Simulation summary

r2SCAN meta-GGA predicts that Sc15Si9C (space group P6_3mc, No. 186) has a shortest Sc–C bond length of 2.27 Å and a shortest Sc–Si bond length of 2.73 Å.
r2SCAN meta-GGA gives Ca2Zn6Ga (space group P-3m1, No. 164) a closest Zn–Zn contact distance of 2.55 Å, a shortest Zn–Ga bond length of 2.69 Å and a shortest Ca–Zn bond length of 3.08 Å.
r2SCAN meta-GGA gives Yb6Cu16Al7 (space group Fm-3m, No. 225) a shortest Cu–Al bond length of 2.50 Å and a shortest Yb–Cu bond length of 2.92 Å.
r2SCAN+rVV10 gives C12H16Cu3N16O2 (space group C2/m, No. 12) a shortest C–H bond length of 1.09 Å, a closest N–N contact distance of 1.31 Å, a shortest C–N bond length of 1.33 Å, a shortest C–O bond length of 1.42 Å and a shortest Cu–N bond length of 1.97 Å.